First-principles data

| crystal | symmetry | case | method | remark | surface energy [J/m2] |
|---|---|---|---|---|---|
| Na4Sr2SiP4(110) surface | Cc | - | r2SCAN meta-GGA | may be polar | 0.51 |
| Mn3Co4Al(116) surface | I4/mmm | - | r2SCAN meta-GGA | - | 2.42 |
| Mn3Pd7(20-1) surface | C2/m | - | r2SCAN meta-GGA | - | 1.78 |
| Y4NiGe8 | Pmm2 | (113) surface, no spin | r2SCAN meta-GGA | - | 1.08 |
| Rb5TlSe4(021) surface | Pmmn | - | r²SCAN+rVV10 | - | 0.26 |
| BaZr2F10(021) surface | C2/c | - | r2SCAN meta-GGA | perhaps lowered by a distortion | 0.41 |
| Zr2TcAl3(11-20) surface | P63/mmc | - | r2SCAN meta-GGA | - | 1.96 |
| A15 Ta3Sn(321) surface | - | - | r2SCAN meta-GGA | - | 2.20 |
| Ti3MoRh(110) surface | I4mm | - | r2SCAN meta-GGA | - | 2.16 |
| YAu3Ga2 | Pnma | (100) surface | r2SCAN meta-GGA | - | 0.98 |
| Mn3N(11-21) surface | P6322 | - | r2SCAN meta-GGA | - | 1.58 |
| MnNi4(231) surface | I4/m | - | r2SCAN meta-GGA | - | 2.22 |
| Fe2Co3 | I4/mmm | (110) surface | r2SCAN meta-GGA | - | 2.68 |
| BiCu3S4(230) surface | Pmn21 | - | r2SCAN meta-GGA | - | 0.28 |
| ZnRh2O4 | Fd-3m | (111) surface | r²SCAN+rVV10 | may be polar | 2.07 |
| AsCl3 (butter of arsenic) | P212121 | (010) surface plane | r²SCAN+rVV10 | - | 0.11 |